Computed values

PET-MAD-S 1.6+D3(BJ) (machine-learned potential) run on NaH4N3C3O4 in #2, +2% uniaxial strain along [001] finished: energy relative to the unstrained cell = 0.950 meV/atom, uniaxial stress, positive in tension = 1.561 GPa